Calculations on AgAl2S3I in Cm with SCAN0 yield a computed band gap of 3.90 eV. With LDA (VWN), we obtain for Ti2SSe2Te in P3m1 a computed band gap of 0.00 eV. Calculations on InSc₂N₃ in P3̄m1 with PBEsol yield a computed band gap of 0.95 eV. Experimentally, NbLiO3 (R3c) has an optical gap of 3.8 eV (optical absorption). With QSGW, we obtain for trigonal NbLiO₃ a computed band gap of 6.30 eV. Calculations on PtTiZr₂ in P4/mmm with HSE06 yield a computed band gap of 0.00 eV. Calculations on Sr₄Ba₃O₇ in Immm (-2.4% uniaxial strain along [001]) with HSE06 yield a computed band gap of 3.86 eV. Calculations on Ag₃PdLa₄ in P4/mmm with HSE12s yield a computed band gap of 0.00 eV. Calculations on Ga₂InP₂Sb in Imm2 (-2.25% uniaxial strain along [010]) with HSE06 yield a computed band gap of 0.91 eV. Calculations on WMoNaK₃O₈ in P3m1 (+1% uniaxial strain along [11-20]) with HSE06 (remark: doubtful: the cells may differ in a second way, such as a distortion that only some of them made, so their differences needn't come from the stated change) yield a computed band gap of 6.28 eV. With LDA+SOC, we obtain for Cu₂Rh in Fd3̄m a computed band gap of 0.00 eV. As measured, PtTa (phase not stated) has a band gap of 0 eV (a metal, no gap). Calculations on PtTa in P4/mmm with HSE12s yield a computed band gap of 0.00 eV. Calculations on B₃PAsSb in Cm with CAM-B3LYP yield a computed band gap of 4.30 eV.